First-principles data

formula & space group & functional & bulk modulus [GPa] \\
\hline
monoclinic B16CuP16Si31 & #5 & r2SCAN & 123 \\
orthorhombic intermetallic YAu3Zn2 & #62 & r2SCAN & 97 \\
orthorhombic intermetallic Na3Li & #71 & r2SCAN & 9 \\
CoV16Si7O56 & R-3 & r2SCAN & 57 \\
hexagonal intermetallic GdAuIn & #189 & r2SCAN & 91 \\
cubic calcium indium oxide (Ca3InO) & #221 & r2SCAN & 54 \\
monoclinic C3CsN3NiS3 & #14 & r²SCAN+rVV10 & 20 \\
orthorhombic barium gallium nitride (Ba2GaN) & #62 & r2SCAN & 33 \\
monoclinic Ag2MgS3SeSi & #8 & r2SCAN & 60 \\
trigonal C2O4Ti9 & #165 & r2SCAN & 213 \\
Y2Ni3IrGe4 & P4mm & r2SCAN & 141 \\
orthorhombic zirconium niobium oxide (Zr15NbO32) & #23 & r2SCAN & 184 \\